DFT results

We ran ωB97M-V//ωB97X-D3(BJ) on electron-induced heterolytic cleavage of gas-phase Rh(O2CH) into the Rh cation and the O2CH anion (remark: not checked against measurements; an atom's spin-orbit lowering may be too small) and found that its thermochemical onset at 0 K is 7.57 eV.
When the elementary step SiH3N(CH3)2* + * → N(CH3)2* + SiH3* on W(110) is calculated with harmonic transition-state theory on optB88-vdW//rev-vdW-DF2 (remark: the same calculation in rev-vdW-DF2 missed its lab check on barriers; it probably has a faster way to split), the base-10 logarithm of the forward reaction rate constant in s⁻¹ at 200 °C is 8.9, the base-10 logarithm of the forward reaction rate constant in s⁻¹ at 300 °C is 9.7, the base-10 logarithm of the forward reaction rate constant in s⁻¹ at 400 °C is 10.3, the base-10 logarithm of the per-site reverse rate constant in s⁻¹ at 300 °C and unit coverages is 7.2 and the log10 of the reaction probability per gas-surface collision at 300 °C is 0.0.
We ran r2SCAN on r2SCAN+rVV10 geometries on an N atom (bonded to H, N and C) of intact adsorbed benzotriazole on dehydrated amorphous SiO2 with strained, exposed Si sites and 1.4 free OH/nm² (surface coverage 0.69 nm⁻²) (remark: one small patch, and a learned potential made the glass; the surface is metastable, as it has a lower form) and found that its N Bader charge (ground state) is -0.83 e.
When Hf0.5Zr0.5O2:Lu (Pca2₁, 6.25% cation-site substitution, 1.56% of O sites vacant for charge balance) ((111) growth plane, +2% biaxial strain, disorder represented by a single quasi-random Hf15Zr15Lu2O63 supercell) is calculated with PBEsol (remark: not checked against measurements), the unit-cell edge length a is 5.288 Å, the lattice constant b is 5.086 Å and the c-axis lattice parameter is 5.114 Å.
We ran transition-state theory on optB88-vdW//r2SCAN+rVV10 on HfCl4 adsorbed on a full inhibitor layer of N,N-dimethylaniline (bound by PhNMe2 → C8H10N* + ½ H2; 1.9 per nm²), less one molecule per cell, on bare Ru(0001) surface (lateral cell area: 1.57 nm²) (remark: not checked against measurements; with estimated vibrations) and found that its Arrhenius activation energy Ea,des for desorption of the intact molecule, T = 250 °C is 2.77 eV, its log10 of the first-order rate constant for molecular desorption in s⁻¹ at 150 °C is -15.4, its log10 of the first-order rate constant for molecular desorption in s⁻¹ at 250 °C is -9.1 and its log10 of the first-order rate constant for molecular desorption in s⁻¹ at 350 °C is -4.8.
When a single gas-phase pair of neutral H and Ru atoms (zero of energy at infinitely separated atoms, lowest electronic state obtained) is calculated with scalar-relativistic Hartree-Fock (remark: not checked against measurements), the V(r = 0.05 Å) is 8341.3 eV, the V(r = 0.07 Å) is 5217.8 eV, the V(r = 0.1 Å) is 3048.5 eV, the V(r = 0.125 Å) is 2111.3 eV, the V(r = 0.15 Å) is 1531.8 eV and the V(r = 0.2 Å) is 896.8 eV.
When the reaction Ir(acac)* → Ir* + acac* on Ir(111) (acac: acetylacetonate) is calculated with rev-vdW-DF2 (remark: this method puts whole depositions too far uphill), the ΔrE for separately adsorbed species is 0.53 eV.
When an O vacancy (V_O) in C-type Y2O3 (spin magnetic moments of 0 and 1 μB in charge states 0 and -1, respectively) is calculated with r2SCAN (remark: from an extrapolated curve; such barriers missed their lab check, and real ones can be far lower), the Marcus-theory energy barrier to electron capture, initial charge 0 is 0.12 eV.
We ran a mean-field microkinetic model on rev-vdW-DF2 (worse than guessing on published processes) on AB-type thermal ALD of Mo on the Mo(321) substrate (A = Mo(N(CH3)2)4, B = B2H6) (doses: 10 Pa for 2 s then 100 Pa for 10 s, with 5 s purges) (remark: this model missed its lab check; every site acts as a step edge in the model; the model has no sink for the precursor's carbon, so any that stays limits growth; saturation is unsure, as dense layers rebuild the surface; no growth of Mo, with solid B favoured; that may be false, as this functional puts deposition too far uphill) and found that its net Mo loading per cycle at T = 200 °C is 0.00 atoms/nm², its net Mo loading per cycle at T = 300 °C is 0.00 atoms/nm² and its net Mo loading per cycle at T = 400 °C is 0.00 atoms/nm².
We ran r2SCAN on Sc on Mg's site in MgO (space group Fm-3m) (remark: this charge state isn't settled) and found that its nearest-neighbor Sc-O distance (charge state 0) is 2.14 Å and its Sc dopant offset from the lattice site at q = 0 is 0.00 Å.
We ran PBEsol ΔSCF on r2SCAN+rVV10 geometries on an N atom (bonded to 2 C and Si; one of 2 alike) of intact adsorbed SiH(NMe2)3 on clean NiSi(010) slab (Miller indices referred to the Pnma cell with b shortest) (surface coverage 0.89 nm⁻²) (remark: its lab check passed, but had no case like this; the thin slab distorts; the surface is metastable, as it has a lower form; at best metastable, as a reacted form is lower; the hole is probably overscreened in this small cell) and found that its N 1s BE (vs. EF, one-point calibration to experiment) is 398.95 eV.
We ran HSE06 on Cl on O's site in ZrSiO4 (space group I41/amd) (remark: the host's gap may be too narrow; this method missed its lab check) and found that its transition level ε(+/−) measured from the VBM is 5.04 eV and its transition level ε(+/−) measured down from the CBM is 1.41 eV.
We ran r2SCAN+rVV10 on the reaction RuO4 → RuO3* + O* at a full inhibitor layer of butanethiol (bound by BuSH → C4H9S* + ½ H2; 5.6 per nm²), less one molecule per cell, on bare TiN(100) surface (lateral cell area: 1.78 nm²) (remark: its electronic state is in doubt; the inhibitors move aside, over an unknown barrier; the reference layer relaxed to a lower form) and found that its Bader charge on the reacting Ti atom in the transition state is 2.05 e, its Bader charge on the reacting Ru atom in the transition state is 1.59 e and its Bader charge on the reacting O atom in the transition state is -0.97 e.
When the vacancy–Ti complex (V_N–Ti_Si) in β-Si3N4 (space group P63/m) (charge -3, spin 1, on the N site with 3 Si at a mean 1.74 Å, about Cs symmetry, nucleus: Si with 4 N at 1.65 to 1.76 Å, 3.31 Å from the atom with the most spin, mean of 2 alike) is calculated with DD-PBE0 on HSE06 geometries (remark: the ground state is unsure), the spin density integrated over the atom's Voronoi cell is 0.011 electrons.
We ran DD-r2SCAN on a vanadium substitutional on Ga in InGaZnO4 (space group P2/m) (cation-ordered cell, M = 0 μB at charge +2, M = 1 μB at charge +1) (remark: such barriers missed their lab check, and real ones can be far lower) and found that its classical electron-capture energy barrier from the crossing of the configuration-coordinate curves, initial charge +2 is 0.17 eV, its Marcus-theory energy barrier to electron capture, initial charge +2 is 0.21 eV, its classical hole capture barrier at charge +1 from the configuration coordinate diagram is 0.11 eV and its Marcus activation energy for hole capture by the defect in charge state +1 is 0.07 eV.
When I2 adsorbate on NbSi2(10-12), Si-terminated is calculated with detailed balance with unit sticking on RPBE//rev-vdW-DF2 (remark: the same calculation in rev-vdW-DF2 missed its lab check on binding energies; some starts fell apart, so it may be short-lived), the log10 k_des (s⁻¹) at 200 °C is 12.8, the log10 k_des (s⁻¹) at 300 °C is 13.2 and the log10 k_des (s⁻¹) at 400 °C is 13.4.
When the reaction O-H* + O-SiH2Cl* → (O)2SiH2* + HCl (later ligand exchange; following O-H* + SiH2Cl2 → O-SiH2Cl* + HCl; the grafted Si is bonded to one O of the surface) on mixed OH- and H-terminated Si(100)-(2×1), one of each on every dimer, OH all on one side of the dimer row (1.18 nm² slab cell) is calculated with ωB97M-V//r2SCAN+rVV10 (remark: r2SCAN+rVV10 missed its lab check on barriers), the energy barrier is 1.10 eV and the reverse activation energy from the adsorbed products is 0.84 eV.
We ran ωB97M-V//ωB97X-D3(BJ) on Ir(CO)⁻ formation by electron attachment to gas-phase IrI(CO) with loss of a neutral iodine atom (remark: not checked against measurements; unsure, as CCSD(T) disagrees; a ground state's spin is unsure) and found that its thermochemical onset at 0 K is 1.44 eV.
We ran r2SCAN on an O atom (bonded to 3 Ga; 3.36 Å from the defect) at interstitial H (charge -1; as a hydroxyl; nearest metals Ga at 2.3 Å, Ga at 2.5 Å, Ga at 2.6 Å, Ga at 2.9 Å and Ga at 3.2 Å) in amorphous Ga2O3 (remark: not checked against measurements; a learned potential made the glass; metals trap two of the electrons, and in HSE06 such forms are almost never as stable as charge +1; includes a lasting rearrangement of the glass; without the cell's charged background, about 0.2 eV higher per unit of positive charge; with the core hole its sign may differ) and found that its O 1s binding energy shift in the initial-state approximation, relative to the O mean in the pristine film is 0.21 eV and its initial-state O 1s core-level binding energy shift relative to the same atom in the defect-free structure is 0.19 eV.
We ran RPA on Ru(0001) under a methylated silica monolayer that faces it with 4 metal-bound oxygens per Si8O12 cell (model low-k film) (remark: not checked against measurements; an idealized interface; sensitive to the k-points) and found that its energy gained as the hydroxylated monolayer bonds to the metal and releases H2 (positive if favorable) is 0.384 J/m².
When an adlayer of PF3 on Si-terminated MnP-type RhSi(011) (axes b < a < c) (1.58 nm² cell) is calculated with rev-vdW-DF2, the work function at a coverage of 0.6 per nm² is 4.99 eV, the mean atoms-in-molecules (Bader) net charge per adsorbate at 0.6 per square nanometre is -0.03 e, the work function at a coverage of 1.3 per nm² is 5.11 eV, the mean atoms-in-molecules (Bader) net charge per adsorbate at 1.3 per square nanometre is -0.03 e, the work function at a coverage of 1.9 per nm² is 5.21 eV and the mean atoms-in-molecules (Bader) net charge per adsorbate at 1.9 per square nanometre is -0.02 e.
When the CTB on (111) in Cu (space group Fm-3m) (εxx = εyy = +2%, with x and y in the plane) is calculated with r2SCAN (remark: rough), the normal displacement across the fault (positive for expansion) is 0.01 Å.
We ran PBEsol + Landauer transport on the CsCl-type RuAl(110) / 7 atomic planes of Ta-terminated rock-salt TaN(111) / CsCl-type RuAl(110) junction (listed from the bottom up, matched at 8:12:8 surface cells, strained by up to 3%, each crystal's close-packed rows turned from the last one's by 7° then 7°) (remark: the same calculation in r2SCAN missed its lab check on sharp joins of pure metals; an idealized interface) and found that its RA product is 3.47 fΩ m², its average reflection probability R is 82.5 % and its area-normalized Landauer conductance is 0.2379 ×10¹⁵ S/m².
We ran r2SCAN+rVV10//rev-vdW-DF2 on Cl atom transfer from adsorbed SiBr3Cl to the Si-terminated (112) surface of tetragonal MoSi2, leaving SiBr3* (remark: not checked against measurements) and found that its ΔrE for separately adsorbed species is -1.62 eV.